First-principles data

Formula  Space group  Case  Theory  Remark  Magnetic moment per atom [μ_B/atom]
VCuCl2F  C2/m  -  WC+U  -  0.0
InMo₄O₁₇V₂  P3̄m1  -  PBE+U  -  0.0
CoNiO₆Ti₂  R3  -  DFT-PBEsol  not the ground state  0.5
Co₅Pd₂  C2/m  +3% biaxial strain parallel to (100)  LDA (VWN)  -  1.3
Pb2MnO3F  P4/nmm  -  DFT (r2SCAN)  -  0.6
L12 Fe₃Ni  -  -2.4% biaxial strain parallel to (111)  DFT-PBE  -  1.4
Co₂Fe₅Ni₂Pd  P4/mmm  pressure: 6 GPa  vdW-DF-cx  -  1.9
Ba₃O₉Rh₂V  P6₃/mmc  -  PBE+U  -  0.1
FeNiPt₂  P4/mmm  +1% biaxial strain parallel to (110)  DFT-PBEsol  -  1.2
CoNi₃O₄  P2/m  -0.75% [100] uniaxial strain  DFT-PBEsol  -  0.1
antiperovskite Co₃GaN  -  -  WC  -  0.5
Ba₂Ge₃Ni  Fddd  -  DFT-PBE  -  0.0